Calculated properties

a mean-field microkinetic model on optB88-vdW//rev-vdW-DF2 (worse than guessing on published processes) predicts that thermal ALD of TiN on N/Ti-terminated TiN(100) from Ti(N(CH3)2)2Cl2, then NH3, then H2 (doses: 10 Pa for 2 s then 100 Pa for 10 s then 100 Pa for 10 s, with 5 s purges) (remark: this model missed its lab check; the model lacks some of a nitride's states, so a lack of growth may be false; growth from the precursor alone may be false; the model has no sink for the precursor's carbon, so any that stays limits growth; no growth of TiN; that may be false, as this functional puts deposition too far uphill) has a net N growth per cycle (400 °C) of 0.060 atoms/nm² and a net Ti growth per cycle (400 °C) of 0.060 atoms/nm².